First-principles data

Within detailed balance with unit sticking on rev-vdW-DF2, HCN on Si-terminated TaSi2(10-12) (remark: this method missed its lab check on binding energies) is found to have a log10 k_des(200 °C) in s⁻¹ of -4.0, a log10 k_des(300 °C) in s⁻¹ of -0.3 and a log10 k_des(400 °C) in s⁻¹ of 2.3.

An O atom (bonded to 3 In; 3.67 Å from the defect) at interstitial H (charge +1; as a hydroxyl; nearest metals In at 2.6 Å, In at 2.6 Å, In at 2.9 Å, In at 3.0 Å and In at 3.2 Å) in amorphous In2O3 (a-In2O3) was studied in LAK on r2SCAN geometries (remark: such values missed their lab check; a learned potential made the glass; the sign means little, as η is near 1), where its ¹⁷O NMR quadrupolar coupling parameter C_Q equals -3.60 MHz.

Within r2SCAN with HSE06 band edges, H incorporated on the N sublattice (HN) in Al7 B1 N8 [Cm, monoclinic] (ordered alloy, 2a site coordinated by 1 B and 3 Al at an average distance of 1.83 Å) is found to have a most positive stable charge state of 2 e.

The reaction O-Hf(NEtMe)3* + H2O → O-Hf(NEtMe)2(OH)* + HNEtMe (co-reactant's ligand exchange; following O-H* + Hf(NEtMe)4 → O-Hf(NEtMe)3* + HNEtMe; the grafted Hf is bonded to one O and one OH of the surface) on α-cristobalite SiO2(101) with 4.9 single Si-OH groups per nm² (slab model with a 1.63 nm² lateral cell) was studied in RPBE//r2SCAN+rVV10 (remark: not checked against measurements), where its adsorption energy prior to reaction, negative for binding equals -0.37 eV and its reaction energy with both reactants and products at infinite separation equals -1.20 eV.

Within rev-vdW-DF2//r2SCAN+rVV10, the reaction C2H2(g) → C2H2* (addition to dangling bonds; one C atom bonds to each site) at two neighbouring atoms of a step's edge (bare Si and bare Si) on otherwise hydrogen-covered silicon (001)-(2×1) surface with SB steps in the nonrebonded configuration (slab model with a 4.73 nm² lateral cell) (remark: not checked against measurements; one of the step's bonds has already formed) is found to have an adsorption energy prior to reaction, negative for binding of -0.89 eV.

MoF adsorbed on Mo(111) was studied in RPBE//rev-vdW-DF2 (remark: the same calculation in rev-vdW-DF2 missed its lab check), where its energy of formation from Mo(s), HF(g) and H2(g) equals -1.38 eV.

Within r2SCAN+rVV10 on rescaled r2SCAN geometries, the N–vacancy complex in V (vanadium) [Im-3m, cubic] (N coordinated by 5 V, vacancy formation energy included, N from NH3 releasing H2) (remark: not checked against measurements; run without spin, though r2SCAN would give the crystal moments; a site further from the vacancy may bind it more) is found to have a solution energy without ZPE correction of 0.43 eV and a solution energy including r2SCAN zero-point energy of 0.01 eV.

One impact of a neutral 25 eV Ar atom on clean monoclinic HfO2(-111) surface (incident along the normal, aimed at a point 0.1 Å from the highest Hf atom, on a line that passes 1.69 Å from O at the top and 0.10 Å from Hf 0.9 Å below the top, slab at 0 K, at the moment of the greatest force on the projectile) was studied in RPBE on r2SCAN geometries (remark: not checked against measurements; one trajectory, not a mean), where its potential energy change ΔE_pot from the resting slab and far-off projectile equals 21.46 eV.